DFT results

* wurtzite-phase ZnO (0001) layer between two grounded Hf-terminated HfN (111) contacts, 8-cation-layer monodomain film, rock-salt HfN electrodes strained to match it: r²SCAN+rVV10 (remark: not checked against measurements; an interface reacted) perpendicular strain ε⊥ at the centre of the film, measured from bulk with the same in-plane lattice 0.0 %
* tetragonal-phase (P4mm) PbTiO₃(001) with RuO₂-terminated SrRuO₃(001) top and bottom contacts shorted together, 17 cation planes thick, ending in PbO, cubic perovskite SrRuO3 strained to fit the film, abrupt single-domain model, with La in place of all the outermost cations at its top interface, polarized away from the top interface, reached by spontaneous reversal from the opposite polarity: r²SCAN+rVV10 (remark: not checked against measurements) perpendicular strain ε⊥ at the centre of the film, measured from bulk with the same in-plane lattice -1.6 %, mean cation–anion relative polar displacement along the plane normal in the bulk 0.41 Å
* shorted metal-insulator-metal capacitor with IrAl(110) electrodes and a wurtzite ZnO(0001) dielectric, 8 cation planes in the film, lattice mismatch taken up by straining the CsCl-type IrAl, sharp-interface monodomain model: r²SCAN+rVV10 (remark: not checked against measurements; the electrode is strained by up to 6.5%; an electrode reconstructed) perpendicular strain ε⊥ at the centre of the film, measured from bulk with the same in-plane lattice 0.1 %